| formula | case | functional | average distance between the defect Si atom and 3 neighboring O atoms [Å] |
|---|---|---|---|
| monoclinic HfO2 | Si_Hf–Lu_Hf pair, C1 geometry, q = -1 | PBEsol at r2SCAN's lattice | 1.674 |